Simulation summary

At the r2SCAN level, ZnAl5 in P63/mmc shows a −ε′/ε″ (633 nm) of 2.52, a R at 633 nm of 91 %, an absolute reflectance anisotropy between polarizations at 633 nm of 2 points, a ⟨ε2^inter⟩ (λ = 800–2500 nm) of 145.7, an average 700–1350 nm optical absorption per particle volume for a small spherical nanoparticle in water of 0.6 μm² per μm³ and an average 400–700 nm optical absorption per particle volume for a small spherical nanoparticle in water of 2.6 μm² per μm³.
At the r2SCAN level, La2Bi2Ti2O3 in I4/mmm shows a −ε′/ε″ (633 nm) of 0.00, a R at 633 nm of 37 %, a ⟨ε2^inter⟩ (λ = 800–2500 nm) of 12.3, an average 700–1350 nm optical absorption per particle volume for a small spherical nanoparticle in water of 5.5 μm² per μm³ and an average 400–700 nm optical absorption per particle volume for a small spherical nanoparticle in water of 11.1 μm² per μm³.
At the r2SCAN level, NbMg3N3F in No. 160 shows a −ε′/ε″ (633 nm) of 0.00, a R at 633 nm of 16 %, a ⟨ε2^inter⟩ (λ = 800–2500 nm) of 4.9, an average 700–1350 nm optical absorption per particle volume for a small spherical nanoparticle in water of 7.1 μm² per μm³ and an average 400–700 nm optical absorption per particle volume for a small spherical nanoparticle in water of 5.4 μm² per μm³.